Simulation summary

compound & symmetry & functional & result \\
\hline
orthorhombic ScZr2Bi & Cmcm & r2SCAN & mean Bader basin volume (Sc) 14.2 Å³; mean Bader basin volume (Zr) 21.7 Å³; mean Bader basin volume (Bi) 40.1 Å³ \\
rhombohedral In15SnO24 & R-3 & r2SCAN & mean Bader basin volume (In) 12.6 Å³; mean Bader basin volume (Sn) 10.7 Å³; mean Bader basin volume (O) 13.6 Å³ \\
BaMgRhSi & P4/nmm & r2SCAN & mean Bader basin volume (Ba) 31.9 Å³; mean Bader basin volume (Mg) 36.1 Å³; mean Bader basin volume (Rh) 20.4 Å³; mean Bader basin volume (Si) 21.2 Å³ \\
tetragonal WRu5Ga4 & P4/mmm & r2SCAN & mean Bader basin volume (W) 13.5 Å³; mean Bader basin volume (Ru) 16.1 Å³; mean Bader basin volume (Ga) 10.9 Å³ \\
MgZrAl & P-62m & r2SCAN & mean Bader basin volume (Mg) 6.5 Å³; mean Bader basin volume (Zr) 21.5 Å³; mean Bader basin volume (Al) 31.6 Å³ \\
Fr2LiGa3F12 & R-3m & r2SCAN & mean Bader basin volume (Fr) 39.3 Å³; mean Bader basin volume (Li) 3.0 Å³; mean Bader basin volume (Ga) 6.5 Å³; mean Bader basin volume (F) 14.1 Å³ \\
tetragonal Ca4MnO5 & I4/m & r2SCAN+U & mean Bader basin volume (Ca) 11.3 Å³; mean Bader basin volume (Mn) 11.1 Å³; mean Bader basin volume (O) 15.1 Å³ \\
cubic RbNa3Ca4Br12 & Im-3 & r2SCAN+rVV10 & mean Bader basin volume (Rb) 30.3 Å³; mean Bader basin volume (Na) 11.1 Å³; mean Bader basin volume (Ca) 13.5 Å³; mean Bader basin volume (Br) 42.5 Å³ \\
Ba3Tm2ReO9 & P-3m1 & r2SCAN & mean Bader basin volume (Ba) 23.0 Å³; mean Bader basin volume (Tm) 11.8 Å³; mean Bader basin volume (Re) 9.2 Å³; mean Bader basin volume (O) 13.7 Å³ \\
monoclinic NaUI6 & C2 & r2SCAN+U & mean Bader basin volume (Na) 10.4 Å³; mean Bader basin volume (U) 20.7 Å³; mean Bader basin volume (I) 54.0 Å³ \\
Li6CrH8 & Fm-3m & r2SCAN & mean Bader basin volume (Li) 3.5 Å³; mean Bader basin volume (Cr) 11.8 Å³; mean Bader basin volume (H) 12.4 Å³ \\
monoclinic Hf2Fe2Ge2C & C2/m & r2SCAN & mean Bader basin volume (Hf) 13.5 Å³; mean Bader basin volume (Fe) 11.6 Å³; mean Bader basin volume (Ge) 19.2 Å³; mean Bader basin volume (C) 12.3 Å³ \\
6H-perovskite Ba3BiRu2O9 & - & r2SCAN & mean Bader basin volume (Ba) 23.3 Å³; mean Bader basin volume (Bi) 15.9 Å³; mean Bader basin volume (Ru) 10.0 Å³; mean Bader basin volume (O) 13.4 Å³ \\
orthorhombic La4GeN2 & Cmcm & r2SCAN & mean Bader basin volume (La) 23.7 Å³; mean Bader basin volume (Ge) 33.7 Å³; mean Bader basin volume (N) 17.0 Å³ \\
monoclinic BaZnNiF7 & P21/c & r2SCAN+U & mean Bader basin volume (Ba) 23.1 Å³; mean Bader basin volume (Zn) 8.5 Å³; mean Bader basin volume (Ni) 7.1 Å³; mean Bader basin volume (F) 12.7 Å³ \\
KIO4 & I41/a & r2SCAN & mean Bader basin volume (K) 19.4 Å³; mean Bader basin volume (I) 11.8 Å³; mean Bader basin volume (O) 17.9 Å³ \\
rhombohedral FeCo6Pt12 & R-3 & r2SCAN & mean Bader basin volume (Fe) 9.5 Å³; mean Bader basin volume (Co) 10.1 Å³; mean Bader basin volume (Pt) 16.4 Å³ \\
Zr2Pt2AlSb & I-42d & r2SCAN & mean Bader basin volume (Zr) 14.6 Å³; mean Bader basin volume (Pt) 30.4 Å³; mean Bader basin volume (Al) 9.5 Å³; mean Bader basin volume (Sb) 25.5 Å³ \\
tetragonal VNiPd2 & I4/mmm & r2SCAN & mean Bader basin volume (V) 9.8 Å³; mean Bader basin volume (Ni) 11.9 Å³; mean Bader basin volume (Pd) 15.8 Å³ \\
PtSbS4 & C2/m & r2SCAN+rVV10 & mean Bader basin volume (Pt) 15.8 Å³; mean Bader basin volume (Sb) 17.0 Å³; mean Bader basin volume (S) 23.6 Å³ \\
tetragonal Sr2Ag3Zn5 & P-4m2 & r2SCAN & mean Bader basin volume (Sr) 19.7 Å³; mean Bader basin volume (Ag) 24.6 Å³; mean Bader basin volume (Zn) 19.9 Å³ \\
C16H22O2 & P-1 & r2SCAN+rVV10 & mean Bader basin volume (C) 9.3 Å³; mean Bader basin volume (H) 6.5 Å³; mean Bader basin volume (O) 15.8 Å³ \\
hexagonal Ca2Ni12Si7 & P-6 & r2SCAN & mean Bader basin volume (Ca) 11.8 Å³; mean Bader basin volume (Ni) 12.6 Å³; mean Bader basin volume (Si) 12.9 Å³ \\
rhombohedral Cs3AlF6 (caesium hexafluoroaluminate) & R-3 & r2SCAN & mean Bader basin volume (Cs) 34.2 Å³; mean Bader basin volume (Al) 3.0 Å³; mean Bader basin volume (F) 15.5 Å³ \\